Calculated properties

crystal	system	functional	closest Si···N distance to the leaving ligand in the undissociated reactant [angstrom]	longest Si–N distance to the leaving group in the reactant [angstrom]	total WMBO to the leaving ligand	relaxed bond stiffness (inverse compliance) of the bond being cleaved [N/m]	Q_Bader(L), L = leaving ligand, reactant geometry [e]	electronic dissociation energy to frozen fragments [kJ mol⁻¹]
the gas-phase reaction SiH3(Me-amd) → SiH3 + Me-amd	Me-amd: N,N'-dimethylacetamidinato	PBE0-D3(BJ)	1.762	2.534	0.90	346	-0.77	415